{"formula": "ordered In0.75Ga0.25P", "sg": "#115", "case": "Pb incorporated on the Ga sublattice, 1 in every 4 substituted", "xc": "MACE-MPA-0+D3(BJ) (machine-learned potential)", "energy of substitution [eV]": 1.70}
{"formula": "AgCu6", "sg": "#139", "case": "In incorporated on the Ag sublattice, 1 in every 5 substituted", "xc": "LDA", "remark": "doubtful: it includes the strain energy of another functional's geometry", "energy of substitution [eV]": -0.11}
{"formula": "triiron silicide (Fe3Si)", "sg": "#225", "case": "Ru incorporated on the Si sublattice, 1 in every 8 substituted", "xc": "r²SCAN+rVV10", "energy of substitution [eV]": 1.44}
{"formula": "Hf5C3Sn2", "sg": "#12", "case": "P incorporated on the C sublattice (site 2 of 2), 1 in every 9 substituted", "xc": "PBEsol", "remark": "doubtful", "energy of substitution [eV]": 0.56}
{"formula": "ordered Cd0.75Zn0.25S0.25Se0.75", "sg": "#6", "case": "In incorporated on the Cd sublattice (site 1 of 3), 1 in every 12 substituted", "xc": "HSE06", "remark": "doubtful: it includes the strain energy of another functional's geometry", "energy of substitution [eV]": 1.20}
{"formula": "kesterite Cu2ZnGeTe4", "case": "Cr incorporated on the Ge sublattice, 1 in every 4 substituted", "xc": "PBEsol", "energy of substitution [eV]": 0.82}
{"formula": "Cu2HgGeS3Se", "sg": "#8", "case": "I incorporated on the Se sublattice, 1 in every 4 substituted", "xc": "LDA", "remark": "doubtful: it includes the strain energy of another functional's geometry", "energy of substitution [eV]": 0.70}
{"formula": "ordered Ag3Ga0.5Al0.5", "sg": "#123", "case": "Cd incorporated on the Ag sublattice (next to 8 Ag and 4 Ga), 1 in every 24 substituted", "xc": "HSE06", "energy of substitution [eV]": 0.03}